Computed values

At the rev-vdW-DF2 level, a single H-for-Si substitution 2.3 Å deep in the Mo/Si-terminated (110) slab of tetragonal MoSi<sub>2</sub> (H against the vacancy wall, formation of the vacancy counted) shows a height of H relative to the top atomic plane of the clean surface of -1.43 Å, an off-centre displacement of the hydrogen atom of 0.85 Å, a shortest H–Mo distance of 1.72 Å, a shortest H–Si distance of 1.88 Å, an AIM atomic charge q_H of -0.28 e and a largest atomic displacement in the host lattice of 0.27 Å.